Relaxed structures from a DFT study of Ru substituting for Al at the coincidence interface of Al3Sc(111) with N-terminated wurtzite AlN(000-1)

They can include metastable forms and reference structures, such as a clean host or a free molecule. Learned potentials proposed many of the starting structures, and made any amorphous part.

A periodic cell (Al132N52RuSc27), relaxed in r2SCAN with the first 42 atoms held:
212
Lattice="11.5584 0 0 -5.7792 10.0099 0 0.4357 -1.8215 26.6868" pbc="T T T"
Al 9.463 2.091 21.524
N 1.896 -0.734 21.646
N 5.02 0.044 21.645
N 8.093 0.797 21.587
N -0.288 1.554 21.588
N 5.932 3.157 21.632
N -2.54 3.924 21.591
N 0.586 4.606 21.641
N 3.678 5.422 21.628
N -1.651 6.96 21.646
N 4.521 8.515 21.634
N 2.839 2.342 21.706
N 6.767 6.238 21.708
N 1.432 7.695 21.701
Al 0.093 -0.245 22.242
Al 3.24 0.523 22.241
Al 6.345 1.363 22.238
Al 4.173 3.673 22.249
Al -1.172 5.153 22.244
Al 1.919 5.875 22.246
Al 4.947 6.727 22.242
Al -3.413 7.491 22.241
Al -0.34 8.261 22.237
Al 8.54 -0.987 22.253
Al 1.031 2.829 22.266
Al 7.252 4.425 22.26
Al 2.216 -0.417 24.783
Al 5.123 -0.433 24.786
Al 5.075 4.538 24.823
Al 2.209 4.629 24.821
Al -2.12 7.066 24.789
Al 3.72 7.064 24.816
Al 8.05 -0.421 24.884
Al 10.939 -0.405 24.853
Al 6.552 2.018 24.858
Al 0.74 2.106 24.886
Sc 3.612 2.074 24.883
Al 7.989 4.525 24.888
Al -0.712 4.599 24.859
Sc 6.587 7.032 24.88
Sc 0.801 7.121 24.885
Sc 9.444 2.069 24.973
Al 3.243 2.225 0.543
Al 4.683 4.72 0.527
Al 1.781 4.758 0.546
Al 0.336 7.246 0.53
Al 6.115 7.218 0.547
Al -1.108 9.741 0.542
Al 1.82 9.74 0.545
Al 4.7 9.748 0.529
Al -3.981 9.75 0.54
Sc 6.138 2.201 0.586
Al 9.039 2.225 0.585
Sc 0.373 2.258 0.581
Al 7.555 4.721 0.585
Al -1.104 4.756 0.585
Sc -2.574 7.247 0.588
Sc 3.241 7.24 0.583
Al 0.359 0.581 2.938
Sc 3.246 0.573 2.925
Al 6.14 0.571 2.937
Sc 9.032 0.566 2.933
Al 1.801 3.079 2.927
Al 4.694 3.065 2.934
Sc 0.356 5.59 2.928
Al 3.243 5.578 2.931
Sc 6.123 5.572 2.93
Al -3.987 8.08 2.934
Al -1.102 8.08 2.941
Al 1.804 8.081 2.932
Al 4.691 8.076 2.934
Al -1.087 3.082 2.962
Al 7.583 3.069 2.965
Al -2.543 5.575 2.965
Al 1.806 1.42 5.293
Al 4.709 1.416 5.308
Al 7.598 1.409 5.327
Al 10.474 1.415 5.328
Al 0.361 3.928 5.311
Sc 3.253 3.917 5.283
Al 6.147 3.91 5.329
Al -1.089 6.414 5.323
Al 1.809 6.419 5.308
Al 4.693 6.418 5.314
Al 7.572 6.41 5.322
Al -2.536 8.921 5.307
Sc 0.366 8.917 5.289
Al 3.254 8.919 5.316
Sc 6.136 8.923 5.302
Sc 9.031 3.911 5.396
Sc 0.393 2.303 7.644
Al 4.643 -0.255 7.67
Al 7.553 -0.286 7.692
Al 1.829 -0.171 7.688
Al 10.472 -0.201 7.699
Al 3.293 2.212 7.669
Sc 6.226 2.223 7.716
Al 1.855 4.74 7.673
Al 4.732 4.729 7.679
Sc -2.593 7.233 7.689
Al 0.328 7.24 7.657
Sc 3.246 7.252 7.699
Al 6.125 7.3 7.698
Al -1.096 4.716 7.815
Al 7.586 4.751 7.755
Al 9.112 2.314 7.903
Al 4.77 2.948 9.94
Al -1.275 8.125 9.915
Al 0.304 0.847 10.021
Al 1.995 3.037 10.003
Al 1.731 8.037 10.042
Al -4.069 8.391 10.025
Al 5.917 0.389 10.05
Sc 8.861 0.5 10.1
Sc 0.462 5.535 10.06
Al 3.333 5.529 10.054
Sc 6.2 5.715 10.09
Al 4.661 8.155 10.056
Al -2.48 5.494 10.178
Al 7.821 3.136 10.259
Ru -1.008 3.231 10.559
Sc 3.226 0.537 11.958
Sc 0.115 -0.679 12.316
Al 6.332 1.613 12.349
Al 0.815 2.711 12.293
Sc 3.791 3.801 12.325
Al -3.137 7.331 12.265
Sc 0 8.37 12.293
Al 9.464 1.965 12.368
Al 6.766 4.365 12.407
Al -0.995 5.146 12.369
Al 1.933 6.191 12.438
Al 4.742 6.581 12.427
Al 2.979 8.882 12.441
N 3.233 0.533 14.156
N -3.427 7.442 14.22
N 6.357 1.311 14.296
N 9.438 2.075 14.283
N 0.952 2.832 14.253
N 7.223 4.394 14.279
N -1.214 5.13 14.276
N 0.122 -0.253 14.37
N 4.063 3.622 14.391
N 1.883 5.925 14.388
N 5.005 6.689 14.376
N -0.31 8.255 14.36
N 2.79 9.018 14.396
Al 1.939 -0.754 14.796
Al 4.994 0.046 14.807
Al 2.746 2.295 14.798
Al 5.86 3.107 14.822
Al -2.562 3.869 14.826
Al 0.565 4.628 14.845
Al 6.792 6.196 14.821
Al -1.641 6.954 14.802
Al 8.114 0.796 14.859
Al -0.346 1.542 14.855
Al 3.656 5.422 14.901
Al 1.458 7.728 14.887
Al 4.557 8.477 14.894
N 1.924 -0.757 16.713
N 4.994 0.045 16.724
N 2.764 2.308 16.713
N 5.896 3.116 16.734
N 0.56 4.63 16.746
N 6.797 6.195 16.73
N -1.663 6.948 16.719
N 8.122 0.812 16.789
N -0.344 1.569 16.777
N -2.553 3.869 16.756
N 3.669 5.419 16.795
N 1.445 7.724 16.779
N 4.561 8.487 16.786
Al 8.558 -1.013 17.292
Al 0.135 -0.253 17.257
Al 3.226 0.537 17.289
Al 6.32 1.325 17.272
Al 9.449 2.085 17.333
Al 1.019 2.846 17.285
Al 4.105 3.606 17.263
Al 7.215 4.406 17.273
Al -1.207 5.167 17.272
Al 1.887 5.929 17.302
Al 5.016 6.693 17.301
Al -3.429 7.462 17.285
Al -0.336 8.248 17.266
N 8.543 -1.024 19.193
N 0.137 -0.255 19.165
N 3.227 0.543 19.196
N 6.312 1.324 19.173
N 1.051 2.847 19.184
N 4.122 3.614 19.18
N 7.216 4.431 19.177
N -1.194 5.184 19.172
N 1.888 5.923 19.203
N 5.011 6.704 19.204
N -3.433 7.469 19.194
N -0.331 8.251 19.186
N 9.458 2.089 19.324
Al 1.907 -0.749 19.743
Al 4.999 0.031 19.74
Al 8.04 0.734 19.683
Al -0.218 1.532 19.682
Al 5.899 3.131 19.735
Al -2.571 3.991 19.687
Al 0.577 4.634 19.746
Al 3.675 5.414 19.729
Al -1.652 6.973 19.741
Al 4.551 8.496 19.735
Al 2.822 2.34 19.772
Al 6.772 6.219 19.773
Al 1.433 7.702 19.762

A periodic cell (Al132N52RuSc27), relaxed in r2SCAN with the first 42 atoms held:
212
Lattice="11.5584 0 0 -5.7792 10.0099 0 0.4357 -1.8215 26.6868" pbc="T T T"
Al 9.463 2.091 21.524
N 1.896 -0.734 21.646
N 5.02 0.044 21.645
N 8.093 0.797 21.587
N -0.288 1.554 21.588
N 5.932 3.157 21.632
N -2.54 3.924 21.591
N 0.586 4.606 21.641
N 3.678 5.422 21.628
N -1.651 6.96 21.646
N 4.521 8.515 21.634
N 2.839 2.342 21.706
N 6.767 6.238 21.708
N 1.432 7.695 21.701
Al 0.093 -0.245 22.242
Al 3.24 0.523 22.241
Al 6.345 1.363 22.238
Al 4.173 3.673 22.249
Al -1.172 5.153 22.244
Al 1.919 5.875 22.246
Al 4.947 6.727 22.242
Al -3.413 7.491 22.241
Al -0.34 8.261 22.237
Al 8.54 -0.987 22.253
Al 1.031 2.829 22.266
Al 7.252 4.425 22.26
Al 2.216 -0.417 24.783
Al 5.123 -0.433 24.786
Al 5.075 4.538 24.823
Al 2.209 4.629 24.821
Al -2.12 7.066 24.789
Al 3.72 7.064 24.816
Al 8.05 -0.421 24.884
Al 10.939 -0.405 24.853
Al 6.552 2.018 24.858
Al 0.74 2.106 24.886
Sc 3.612 2.074 24.883
Al 7.989 4.525 24.888
Al -0.712 4.599 24.859
Sc 6.587 7.032 24.88
Sc 0.801 7.121 24.885
Sc 9.444 2.069 24.973
Al 3.228 2.202 0.529
Al 1.764 4.734 0.54
Al 4.67 4.697 0.522
Al 0.322 7.218 0.52
Al 6.099 7.19 0.539
Al -3.997 9.724 0.532
Al -1.12 9.713 0.529
Al 1.809 9.715 0.538
Al 4.683 9.723 0.521
Sc 0.359 2.231 0.584
Sc 6.122 2.175 0.579
Al 9.025 2.2 0.579
Al -1.115 4.731 0.584
Al 7.54 4.696 0.58
Sc -2.59 7.222 0.585
Sc 3.226 7.213 0.578
Al 0.328 0.531 2.929
Sc 3.219 0.527 2.886
Al 6.117 0.521 2.915
Sc 9.006 0.515 2.923
Al 1.773 3.039 2.918
Al 4.669 3.023 2.921
Al 7.559 3.023 2.949
Sc 0.333 5.544 2.925
Al 3.216 5.535 2.928
Sc 6.096 5.527 2.921
Al -4.016 8.028 2.925
Al -1.123 8.029 2.917
Al 1.784 8.031 2.922
Al 4.663 8.028 2.928
Al -1.112 3.033 2.957
Al -2.569 5.53 2.956
Al 4.676 1.347 5.248
Al -2.572 8.831 5.246
Al 7.566 1.336 5.304
Al 10.423 1.342 5.325
Al 1.747 1.362 5.251
Al 0.32 3.857 5.311
Sc 3.215 3.857 5.273
Al 6.108 3.854 5.309
Al -1.117 6.336 5.317
Al 1.766 6.341 5.329
Al 4.657 6.349 5.324
Al 7.529 6.34 5.316
Sc 0.342 8.834 5.255
Al 3.216 8.849 5.329
Sc 6.082 8.854 5.293
Sc 8.991 3.843 5.354
Al 4.697 -0.407 7.486
Al 1.76 -0.307 7.511
Al 3.225 2.202 7.537
Al 7.517 -0.381 7.683
Al 10.409 -0.324 7.742
Sc 6.135 2.132 7.678
Sc 0.33 2.165 7.706
Al 1.796 4.627 7.697
Al -1.1 4.655 7.733
Al 4.681 4.654 7.675
Al 7.527 4.678 7.719
Al 0.297 7.142 7.694
Sc 3.207 7.15 7.737
Sc -2.626 7.161 7.707
Al 6.078 7.231 7.703
Al 9.007 2.151 7.751
Ru 3.31 0.457 9.277
Al 5.805 0.273 10.05
Al 4.627 2.717 9.973
Al 3.301 5.377 10.035
Al 1.658 7.938 10.049
Sc 8.738 0.515 10.127
Sc 0.405 5.357 10.129
Al -2.527 5.484 10.147
Sc 6.168 5.638 10.085
Al -1.466 8.094 10.085
Al 4.642 8.144 10.12
Al -4.155 8.647 10.057
Al 1.959 2.514 10.196
Al -1.06 2.877 10.169
Al 7.469 3.036 10.179
Sc 3.375 0.493 12.011
Sc -0.005 0.014 12.061
Al 6.379 1.497 12.341
Sc 3.907 3.856 12.337
Al -3.307 7.384 12.291
Sc 0.062 8.354 12.341
Al 9.296 2.249 12.449
Al 0.754 2.957 12.428
Al 7.458 4.51 12.431
Al -1.263 4.935 12.45
Al 2.002 6.161 12.421
Al 4.811 6.63 12.417
Al 2.986 8.863 12.412
N 0.122 -0.183 14.234
N 3.25 0.571 14.219
N -3.413 7.478 14.234
N 6.382 1.359 14.297
N 8.593 -0.97 14.362
N 9.443 2.097 14.375
N 1 2.912 14.351
N 4.121 3.656 14.385
N 7.24 4.438 14.352
N -1.196 5.19 14.372
N 1.91 5.962 14.377
N 5.031 6.74 14.351
N -0.289 8.275 14.381
Al 1.911 -0.706 14.749
Al 5.008 0.077 14.818
Al -0.325 1.589 14.845
Al 2.788 2.337 14.826
Al 6.799 6.234 14.84
Al -1.638 6.995 14.844
Al 4.606 8.54 14.841
Al 8.136 0.815 14.876
Al 5.907 3.152 14.853
Al -2.541 3.903 14.877
Al 0.583 4.698 14.885
Al 3.689 5.466 14.892
Al 1.49 7.751 14.9
N 1.912 -0.724 16.692
N 5.014 0.068 16.734
N 2.793 2.346 16.735
N 6.804 6.229 16.745
N 8.13 0.822 16.804
N -0.322 1.588 16.78
N 5.915 3.138 16.757
N -2.537 3.895 16.806
N 0.581 4.674 16.783
N 3.689 5.45 16.789
N -1.658 6.99 16.751
N 1.467 7.748 16.786
N 4.582 8.525 16.753
Al 8.582 -0.993 17.295
Al 0.145 -0.224 17.268
Al 3.233 0.559 17.275
Al 6.333 1.344 17.287
Al 9.465 2.101 17.33
Al 1.036 2.874 17.282
Al 4.125 3.636 17.276
Al 7.229 4.436 17.286
Al -1.194 5.2 17.287
Al 1.91 5.955 17.317
Al 5.028 6.731 17.298
Al -3.428 7.503 17.288
Al -0.318 8.276 17.276
N 8.556 -1.014 19.195
N 0.142 -0.242 19.172
N 3.232 0.554 19.191
N 6.32 1.338 19.184
N 1.057 2.861 19.186
N 4.131 3.634 19.19
N 7.22 4.45 19.189
N -1.186 5.202 19.187
N 1.903 5.94 19.215
N 5.016 6.725 19.203
N -3.429 7.49 19.199
N -0.318 8.266 19.195
N 9.465 2.097 19.331
Al 1.912 -0.734 19.745
Al 5.003 0.044 19.739
Al 8.048 0.745 19.68
Al -0.212 1.547 19.682
Al 5.907 3.146 19.738
Al -2.563 4.001 19.683
Al 0.584 4.647 19.744
Al 3.685 5.43 19.732
Al -1.646 6.988 19.74
Al 4.558 8.51 19.741
Al 2.828 2.351 19.766
Al 6.778 6.236 19.771
Al 1.443 7.716 19.765

A periodic cell (Al133N52Sc27), relaxed in r2SCAN with the first 42 atoms held:
212
Lattice="11.5584 0 0 -5.7792 10.0099 0 0.4357 -1.8215 26.6868" pbc="T T T"
Al 9.463 2.091 21.524
N 1.896 -0.734 21.646
N 5.02 0.044 21.645
N 8.093 0.797 21.587
N -0.288 1.554 21.588
N 5.932 3.157 21.632
N -2.54 3.924 21.591
N 0.586 4.606 21.641
N 3.678 5.422 21.628
N -1.651 6.96 21.646
N 4.521 8.515 21.634
N 2.839 2.342 21.706
N 6.767 6.238 21.708
N 1.432 7.695 21.701
Al 0.093 -0.245 22.242
Al 3.24 0.523 22.241
Al 6.345 1.363 22.238
Al 4.173 3.673 22.249
Al -1.172 5.153 22.244
Al 1.919 5.875 22.246
Al 4.947 6.727 22.242
Al -3.413 7.491 22.241
Al -0.34 8.261 22.237
Al 8.54 -0.987 22.253
Al 1.031 2.829 22.266
Al 7.252 4.425 22.26
Al 2.216 -0.417 24.783
Al 5.123 -0.433 24.786
Al 5.075 4.538 24.823
Al 2.209 4.629 24.821
Al -2.12 7.066 24.789
Al 3.72 7.064 24.816
Al 8.05 -0.421 24.884
Al 10.939 -0.405 24.853
Al 6.552 2.018 24.858
Al 0.74 2.106 24.886
Sc 3.612 2.074 24.883
Al 7.989 4.525 24.888
Al -0.712 4.599 24.859
Sc 6.587 7.032 24.88
Sc 0.801 7.121 24.885
Sc 9.444 2.069 24.973
Al 3.223 2.198 0.53
Al 1.759 4.729 0.54
Al 4.664 4.692 0.522
Al 0.317 7.216 0.522
Al 6.094 7.186 0.536
Al -4 9.72 0.532
Al -1.125 9.71 0.53
Al 1.802 9.71 0.54
Al 4.677 9.719 0.519
Sc 0.354 2.227 0.58
Sc 6.117 2.17 0.574
Al 9.02 2.196 0.577
Al -1.12 4.727 0.583
Al 7.536 4.69 0.577
Sc -2.595 7.217 0.581
Sc 3.22 7.209 0.574
Al 0.324 0.525 2.921
Sc 3.213 0.519 2.9
Al 6.108 0.513 2.914
Sc 8.999 0.509 2.923
Al 1.766 3.029 2.915
Al 4.657 3.014 2.915
Al 7.549 3.014 2.945
Al -2.576 5.52 2.949
Sc 0.323 5.533 2.926
Al 3.204 5.529 2.921
Sc 6.086 5.518 2.915
Al -4.023 8.021 2.916
Al -1.126 8.025 2.914
Al 1.773 8.024 2.923
Al 4.647 8.018 2.918
Al -1.118 3.023 2.957
Al 1.744 1.337 5.26
Al 4.651 1.332 5.271
Al 7.551 1.324 5.301
Al 10.42 1.33 5.331
Al 0.312 3.838 5.319
Sc 3.195 3.845 5.266
Al 6.089 3.845 5.298
Al -1.128 6.331 5.309
Al 1.751 6.339 5.317
Al 4.631 6.34 5.3
Al 7.514 6.327 5.298
Al -2.582 8.833 5.265
Sc 0.321 8.838 5.265
Al 3.197 8.845 5.319
Sc 6.059 8.834 5.261
Sc 8.979 3.831 5.35
Al 1.68 -0.403 7.472
Al 4.639 -0.391 7.572
Al 3.242 2.212 7.557
Al 4.67 4.667 7.648
Al 7.484 -0.367 7.689
Al 10.401 -0.331 7.742
Sc 0.352 2.143 7.727
Sc 6.136 2.143 7.659
Al 9.008 2.142 7.746
Al -1.109 4.634 7.725
Al 1.782 4.636 7.693
Al 7.524 4.657 7.701
Sc -2.636 7.123 7.671
Al 0.277 7.141 7.676
Sc 3.179 7.161 7.721
Al 6.057 7.168 7.663
Al 2.907 0.478 9.477
Al 4.669 2.83 9.917
Al 5.788 0.324 10.028
Al 3.291 5.445 10.044
Al -1.347 8.025 9.965
Al 1.64 7.953 10.044
Al -4.195 8.272 10.037
Sc 8.753 0.514 10.127
Al -1.091 2.916 10.128
Al -2.56 5.442 10.115
Sc 0.386 5.385 10.123
Sc 6.141 5.576 10.07
Al 4.607 8.114 10.129
Al 1.983 2.876 10.178
Al 7.51 3.03 10.154
Sc 0.032 0.035 11.992
Sc 3.427 0.591 12.135
Al 6.383 1.516 12.345
Sc 3.943 3.861 12.325
Al -3.151 7.343 12.31
Sc 0.01 8.362 12.32
Al 9.376 2.237 12.45
Al 0.725 2.918 12.44
Al 7.425 4.465 12.43
Al 1.988 6.181 12.432
Al 4.806 6.617 12.415
Al 2.966 8.877 12.414
Al -1.273 5.011 12.46
N 0.138 -0.185 14.206
N -3.404 7.487 14.237
N 3.256 0.583 14.254
N 6.395 1.361 14.308
N 5.038 6.747 14.342
N 8.606 -0.962 14.361
N 9.453 2.103 14.377
N 1.01 2.923 14.357
N 4.125 3.663 14.382
N 7.246 4.438 14.352
N -1.192 5.193 14.388
N 1.913 5.969 14.382
N -0.284 8.285 14.379
Al 1.91 -0.707 14.759
Al 5.03 0.08 14.835
Al -0.313 1.586 14.83
Al 2.79 2.362 14.843
Al 6.807 6.238 14.835
Al 4.619 8.548 14.832
Al 8.147 0.82 14.88
Al 5.911 3.153 14.854
Al -2.535 3.905 14.882
Al 0.588 4.704 14.891
Al 3.693 5.472 14.888
Al -1.627 7.003 14.852
Al 1.495 7.761 14.891
N 1.915 -0.72 16.696
N 5.02 0.072 16.743
N 2.799 2.354 16.745
N 6.809 6.233 16.741
N 4.591 8.53 16.747
N 8.137 0.826 16.806
N -0.315 1.588 16.774
N 5.918 3.142 16.759
N -2.533 3.897 16.809
N 0.586 4.679 16.788
N 3.695 5.455 16.786
N -1.651 6.996 16.757
N 1.472 7.755 16.782
Al 8.589 -0.99 17.292
Al 0.149 -0.22 17.272
Al 3.237 0.563 17.277
Al 6.34 1.349 17.29
Al 9.473 2.103 17.329
Al 1.038 2.878 17.283
Al 4.131 3.643 17.282
Al 7.233 4.439 17.287
Al -1.19 5.204 17.289
Al 1.915 5.961 17.316
Al 5.034 6.736 17.295
Al -3.424 7.506 17.29
Al -0.311 8.279 17.283
N 8.56 -1.012 19.193
N 0.144 -0.239 19.174
N 3.234 0.556 19.192
N 6.323 1.341 19.185
N 1.059 2.863 19.188
N 4.134 3.637 19.192
N 7.223 4.453 19.19
N -1.184 5.204 19.188
N 1.906 5.943 19.214
N 5.019 6.728 19.201
N -3.427 7.492 19.2
N -0.314 8.268 19.198
N 9.469 2.099 19.331
Al 1.914 -0.732 19.746
Al 5.006 0.046 19.74
Al 8.051 0.746 19.68
Al -0.21 1.549 19.684
Al 5.91 3.148 19.739
Al -2.56 4.002 19.683
Al 0.587 4.649 19.744
Al 3.687 5.433 19.733
Al -1.644 6.989 19.741
Al 4.561 8.511 19.741
Al 2.83 2.353 19.767
Al 6.78 6.238 19.773
Al 1.446 7.717 19.767

A periodic cell (Al132N52RuSc27), relaxed in r2SCAN with the first 42 atoms held:
212
Lattice="11.5584 0 0 -5.7792 10.0099 0 0.4357 -1.8215 26.6868" pbc="T T T"
Al 9.463 2.091 21.524
N 1.896 -0.734 21.646
N 5.02 0.044 21.645
N 8.093 0.797 21.587
N -0.288 1.554 21.588
N 5.932 3.157 21.632
N -2.54 3.924 21.591
N 0.586 4.606 21.641
N 3.678 5.422 21.628
N -1.651 6.96 21.646
N 4.521 8.515 21.634
N 2.839 2.342 21.706
N 6.767 6.238 21.708
N 1.432 7.695 21.701
Al 0.093 -0.245 22.242
Al 3.24 0.523 22.241
Al 6.345 1.363 22.238
Al 4.173 3.673 22.249
Al -1.172 5.153 22.244
Al 1.919 5.875 22.246
Al 4.947 6.727 22.242
Al -3.413 7.491 22.241
Al -0.34 8.261 22.237
Al 8.54 -0.987 22.253
Al 1.031 2.829 22.266
Al 7.252 4.425 22.26
Al 2.216 -0.417 24.783
Al 5.123 -0.433 24.786
Al 5.075 4.538 24.823
Al 2.209 4.629 24.821
Al -2.12 7.066 24.789
Al 3.72 7.064 24.816
Al 8.05 -0.421 24.884
Al 10.939 -0.405 24.853
Al 6.552 2.018 24.858
Al 0.74 2.106 24.886
Sc 3.612 2.074 24.883
Al 7.989 4.525 24.888
Al -0.712 4.599 24.859
Sc 6.587 7.032 24.88
Sc 0.801 7.121 24.885
Sc 9.444 2.069 24.973
Al 3.241 2.204 0.541
Al 1.778 4.736 0.548
Al 4.678 4.698 0.53
Al 0.331 7.224 0.526
Al 6.111 7.195 0.546
Al -3.983 9.728 0.542
Al -1.11 9.72 0.542
Al 1.816 9.718 0.544
Al 4.694 9.726 0.529
Sc 0.371 2.237 0.587
Sc 6.134 2.179 0.58
Al 9.035 2.205 0.583
Al -1.105 4.735 0.586
Al 7.552 4.699 0.585
Sc -2.577 7.224 0.589
Sc 3.236 7.216 0.582
Al 0.355 0.543 2.94
Sc 3.237 0.532 2.925
Al 6.132 0.53 2.928
Sc 9.028 0.525 2.928
Al 1.798 3.041 2.933
Al 4.69 3.026 2.938
Sc 0.35 5.549 2.93
Al 3.236 5.538 2.936
Sc 6.119 5.534 2.932
Al -3.99 8.036 2.937
Al -1.106 8.041 2.934
Al 1.796 8.041 2.93
Al 4.683 8.035 2.931
Al -1.093 3.042 2.965
Al 7.578 3.028 2.961
Al -2.548 5.536 2.967
Al 7.587 1.35 5.31
Al 1.799 1.363 5.306
Al 4.694 1.352 5.292
Al 10.466 1.362 5.325
Al 0.353 3.873 5.321
Sc 3.247 3.861 5.3
Al 6.134 3.858 5.327
Al -1.101 6.357 5.328
Al 1.797 6.363 5.314
Al 4.683 6.359 5.315
Al 7.566 6.351 5.327
Al -2.542 8.852 5.308
Sc 0.352 8.86 5.283
Al 3.241 8.86 5.307
Sc 6.127 8.861 5.29
Sc 9.016 3.859 5.396
Sc 6.166 2.129 7.645
Al 7.544 -0.355 7.673
Al 1.824 -0.268 7.672
Al 4.634 -0.336 7.668
Al 10.471 -0.278 7.661
Al 3.305 2.126 7.685
Sc 0.368 2.252 7.689
Al 1.849 4.678 7.697
Al 4.736 4.665 7.697
Sc -2.601 7.131 7.715
Al 0.317 7.17 7.677
Sc 3.246 7.196 7.696
Al 6.122 7.234 7.69
Al 8.998 2.214 7.816
Al -1.091 4.688 7.755
Al 7.596 4.585 7.904
Al 0.473 0.662 9.915
Al -1.249 8.023 9.945
Al 5.989 0.373 10.001
Al 2.11 2.944 10.027
Al 4.949 2.929 10.019
Al 4.683 8.119 10.046
Al -4.041 8.314 10.048
Sc 8.918 0.456 10.065
Sc 0.441 5.401 10.092
Al 3.319 5.522 10.051
Sc 6.146 5.705 10.098
Al 1.707 7.979 10.05
Al -1.192 3.022 10.181
Al -2.602 5.293 10.256
Ru 7.677 2.883 10.556
Sc 3.224 0.564 11.957
Sc 0.058 -0.554 12.306
Al 6.349 1.54 12.292
Al 0.736 2.668 12.278
Sc 3.723 3.868 12.302
Al -3.168 7.35 12.335
Sc -0.009 8.454 12.322
Al 9.338 1.903 12.376
Al 7.132 4.458 12.362
Al -1.008 5.586 12.408
Al 1.916 6.242 12.428
Al 4.787 6.619 12.43
Al 2.977 8.872 12.452
N 3.225 0.558 14.155
N 0.968 2.866 14.24
N 6.363 1.378 14.255
N 9.427 2.107 14.284
N 4.093 3.648 14.348
N 7.239 4.425 14.273
N -1.211 5.185 14.282
N -3.445 7.482 14.273
N 8.565 -0.963 14.411
N 0.118 -0.232 14.383
N 1.886 5.951 14.376
N 5.002 6.71 14.377
N -0.303 8.305 14.388
Al 1.924 -0.723 14.808
Al 4.994 0.099 14.8
Al -0.347 1.57 14.827
Al 2.759 2.325 14.789
Al 5.88 3.154 14.831
Al -2.547 3.905 14.826
Al 0.564 4.655 14.826
Al 6.785 6.221 14.831
Al -1.65 7.011 14.823
Al 8.108 0.827 14.87
Al 3.66 5.445 14.893
Al 1.459 7.754 14.893
Al 4.557 8.5 14.894
N 1.924 -0.727 16.724
N 5 0.081 16.719
N 2.772 2.337 16.704
N 5.901 3.142 16.734
N 0.562 4.652 16.737
N 6.794 6.213 16.738
N -1.662 6.978 16.735
N 8.118 0.836 16.792
N -0.344 1.593 16.764
N -2.546 3.894 16.757
N 3.669 5.433 16.788
N 1.447 7.74 16.784
N 4.561 8.504 16.788
Al 8.559 -0.996 17.291
Al 0.133 -0.228 17.253
Al 3.228 0.563 17.288
Al 6.321 1.351 17.282
Al 9.454 2.108 17.329
Al 1.019 2.867 17.275
Al 4.107 3.628 17.269
Al 7.223 4.429 17.279
Al -1.201 5.192 17.271
Al 1.887 5.943 17.3
Al 5.015 6.71 17.302
Al -3.432 7.487 17.287
Al -0.332 8.276 17.264
N 8.543 -1.012 19.192
N 0.135 -0.241 19.164
N 3.229 0.558 19.195
N 6.313 1.339 19.177
N 1.052 2.859 19.177
N 4.125 3.626 19.182
N 7.219 4.442 19.181
N -1.192 5.196 19.172
N 1.89 5.933 19.203
N 5.01 6.715 19.205
N -3.435 7.482 19.197
N -0.33 8.267 19.186
N 9.459 2.1 19.323
Al 1.906 -0.737 19.741
Al 4.999 0.043 19.742
Al 8.041 0.744 19.682
Al -0.216 1.544 19.681
Al 5.901 3.143 19.739
Al -2.566 4 19.688
Al 0.578 4.643 19.746
Al 3.675 5.425 19.731
Al -1.651 6.985 19.739
Al 4.551 8.507 19.734
Al 2.822 2.35 19.772
Al 6.773 6.23 19.773
Al 1.433 7.713 19.761
